| formula | system | method | remark | ΔE_uptake of the ligand [eV] |
|---|---|---|---|---|
| fluorinated (10-10) facet of wurtzite-phase ZnO carrying 11.9 F per square nanometre | reaction Zn* + F* + SiCl4(g) → ZnCl* + SiFCl3(g) at a top Zn atom (originally bonded to 4 F and 1 O), cell area 1.34 nm² | ωB97M-V//r2SCAN+rVV10 | not checked against measurements; the surface is metastable, as it has a lower form | -1.10 |
| α-AlF3 (01-12) surface with one additional AlF3 unit on it | reaction Al* + F* + SiBr4(g) → AlBr* + SiFBr3(g) at the added Al atom (originally bonded to 5 F), cell area 1.92 nm² | ωB97M-V//r2SCAN+rVV10 | not checked against measurements | -0.22 |
| HfO2(-111) (monoclinic, fluorinated surface, 18.3 F/nm²) | reaction Hf* + F* + SiCl4(g) → HfCl* + SiFCl3(g) at a top Hf atom (originally bonded to already come out onto the surface, 6.3 Å from its site, and has 6 F), 1.31 nm² cell of a rebuilt version of the surface | HSE06-D3(BJ)//r2SCAN+rVV10 | not checked against measurements; the surface has many rebuilt forms, and lower ones may exist; the surface is metastable, as it has a lower form | -0.31 |
| fluorinated alpha-Al2O3(0001), 10.2 F/nm² | reaction Al(hfac)2* + F* + Hhfac(g) → Al(hfac)3* + HF(g) at a top Al atom (originally bonded to 3 F and 3 O), 1.37 nm² cell of a rebuilt version of the surface | HSE06-D3(BJ)//r2SCAN+rVV10 | not checked against measurements; a state may be metastable; crowded by its periodic images; the starting site has a lower form; the surface has many rebuilt forms, and lower ones may exist | 0.85 |
| amorphous SiO2 with 4.1 F per nm² | reaction Si* + F* + Ga(NMe2)3(g) → Si(NMe2)* + GaF(NMe2)2(g) at a top Si atom (originally bonded to 3 O and 1 F), 1.45 nm² cell | rev-vdW-DF2//r2SCAN+rVV10 | not checked against measurements; a state may be metastable; one patch of a glass that a learned potential made | -0.02 |
| ScF3(100) (6-fold coordinated site) | reaction ScI* + F* + SiI4(g) → ScI2* + SiFI3(g) at a top Sc atom (originally bonded to 6 F), cell area 1.62 nm² | rev-vdW-DF2//r2SCAN+rVV10 | not checked against measurements | -0.34 |
| bare bixbyite Sc2O3(111) | reaction Sc* + Hacac(g) → Sc(acac)* + H* (on O) at a top Sc atom (originally bonded to 5 O), 1.67 nm² cell | ωB97M-V//r2SCAN+rVV10 | not checked against measurements; a state may be metastable | -2.50 |
| amorphous HfF4 model | reaction HfH* + F* + SiH4(g) → HfH2* + SiH3F(g) at a top Hf atom (originally bonded to 6 F), cell area 1.39 nm² | rev-vdW-DF2//r2SCAN+rVV10 | not checked against measurements; one site of one small amorphous model | 0.54 |
| LaF3(0001) | reaction La(acac)2* + F* + Sn(acac)2(g) → La(acac)3* + SnF(acac)(g) at a top La atom (originally bonded to 9 F), 1.33 nm² cell | rev-vdW-DF2//r2SCAN+rVV10 | not checked against measurements; a state may be metastable | 0.31 |
| (010) YF3 surface | reaction Y(Me2amd)* + F* + H(Me2amd)(g) → Y(Me2amd)2* + HF(g) (Me2amd = N,N'-dimethylacetamidinate) at a top Y atom (originally bonded to 8 F), cell area 1.66 nm² | r2SCAN+rVV10 | not checked against measurements; a state may be metastable | 0.81 |
| (110) NiF2 surface | reaction Ni(CH3)* + F* + CH4(g) → Ni(CH3)2* + HF(g) at a top Ni atom (originally bonded to 5 F), cell area 1.20 nm² | RPBE//r2SCAN+rVV10 | not checked against measurements; includes a rearrangement of the surface | 1.52 |
| (01-12) InF3 surface | reaction In* + F* + CH3OH(g) → In(OCH3)* + HF(g) at a top In atom (originally bonded to 6 F), cell area 1.17 nm² | ωB97M-V//r2SCAN+rVV10 | not checked against measurements | 0.11 |
| (10-14) NiCl2 surface | reaction Ni(CF3COO)* + Cl* + CF3COOH(g) → Ni(CF3COO)2* + HCl(g) at a top Ni atom (originally bonded to 5 Cl), cell area 1.44 nm² | rev-vdW-DF2//r2SCAN+rVV10 | not checked against measurements | 0.33 |
| fluorinated β-phase Ga2O3(010) with 11.6 F per square nanometre | reaction Ga(OCH3)* + F* + CH3OH(g) → Ga(OCH3)2* + HF(g) at a top Ga atom (originally bonded to 3 F and 2 O), cell area 1.37 nm² | rev-vdW-DF2//r2SCAN+rVV10 | not checked against measurements; the surface is metastable, as it has a lower form | -0.11 |
| fluorinated bixbyite In2O3(111), with 3.4 F per nm² | reaction In(NMe2)2* + F* + HNMe2(g) → In(NMe2)3* + HF(g) at a top In atom (originally bonded to 3 O and 3 F), 1.78 nm² cell | ωB97M-V//r2SCAN+rVV10 | not checked against measurements; a state may be metastable | 1.40 |
| clean (-111) facet of m-HfO2 | reaction Hf(acnac)2* + Hacnac(g) → Hf(acnac)3* + H* (on O) (acnac = 4-iminopent-2-en-2-olate) at a top Hf atom (originally bonded to 6 O), cell area 1.31 nm² | r2SCAN+rVV10 | not checked against measurements; a state may be metastable; crowded by its periodic images; the last uptake includes an O atom's return to its site | -0.70 |
| clean MgO(100) surface | reaction Mg(CF3COO)* + CF3COOH(g) → Mg(CF3COO)2* + H* (on O) at a top Mg atom (originally bonded to 5 O), cell area 1.41 nm² | RPBE//r2SCAN+rVV10 | not checked against measurements; a state may be metastable | 0.09 |
| (110) ZnF2 surface | reaction Zn(NH3)* + NH3(g) → Zn(NH3)2* at a top Zn atom (originally bonded to 5 F), cell area 1.65 nm² | rev-vdW-DF2//r2SCAN+rVV10 | not checked against measurements; a state may be metastable | -0.38 |
| (100) HfF4 surface | reaction Hf(HCOO)* + F* + HCOOH(g) → Hf(HCOO)2* + HF(g) at a top Hf atom (originally bonded to 6 F), cell area 1.52 nm² | ωB97M-V//r2SCAN+rVV10 | not checked against measurements | -0.32 |
| (111) SrF2 surface | reaction Sr* + F* + H(Me2amd)(g) → Sr(Me2amd)* + HF(g) (Me2amd = N,N'-dimethylacetamidinate) at a top Sr atom (originally bonded to 7 F), cell area 1.29 nm² | RPBE//r2SCAN+rVV10 | not checked against measurements | 2.01 |
| clean Y2O3(111), bixbyite (D5_3) structure | reaction Y(HCOO)* + HCOOH(g) → Y(HCOO)2* + H* (on O) at a top Y atom (originally bonded to 5 O), cell area 1.94 nm² | RPBE//r2SCAN+rVV10 | not checked against measurements; a state may be metastable | -1.45 |
| amorphous ZrF4 model | reaction ZrCl3* + F* + HCl(g) → ZrCl4* + HF(g) at a top Zr atom (originally bonded to 6 F), cell area 1.39 nm² | rev-vdW-DF2//r2SCAN+rVV10 | not checked against measurements; a state may be metastable; one site of one small amorphous model | 0.67 |
| SnF4(001) | reaction Sn* + PMe3(g) → Sn(PMe3)* at a top Sn atom (originally bonded to 6 F), 1.65 nm² cell | HSE06-D3(BJ)//r2SCAN+rVV10 | not checked against measurements; a state may be metastable | -2.40 |
| amorphous AlOF | reaction Al* + F* + HBr(g) → AlBr* + HF(g) at a top Al atom (originally bonded to 4 F and 2 O), in a rebuilt form of the surface, 1.39 nm² cell | RPBE//r2SCAN+rVV10 | not checked against measurements; one site of one small amorphous model | 0.49 |
| (001) CuCl2 surface | reaction CuBr* + Cl* + HBr(g) → CuBr2* + HCl(g) at a top Cu atom (originally bonded to 4 Cl), cell area 1.67 nm² | r2SCAN+rVV10 | not checked against measurements; a lower magnetic state may exist | -0.14 |
| bare rutile-phase SnO2(110) slab | reaction Sn(OCH3)3* + CH3OH(g) → Sn(OCH3)4* + H* (on O) at a top Sn atom (originally bonded to 5 O), cell area 1.29 nm² | rev-vdW-DF2//r2SCAN+rVV10 | not checked against measurements; a state may be metastable; sensitive to the slab's thickness | -0.59 |